Simulation summary

crystal & space group & case & method & mean atomic volume [Å^3/atom] \\
\hline
Ga2SbTe4 & I4/m & - & HSE06 & 32.4 \\
CdBe$_{3}$S$_{3}$Se & Pmm2, No. 25 & uniaxial strain ε = +3% along [100] & PBEsol & 17.4 \\